First-principles data

| compound | functional | remark | Gibbs energy of reaction at 298 K and 1 bar [kJ/mol] |
|---|---|---|---|
| gas-phase reaction Lu(OEt)3 → Lu(OH)(OEt)2 + C2H4 | ωB97M-V//PBE0-D3(BJ) | not checked against measurements | 11 |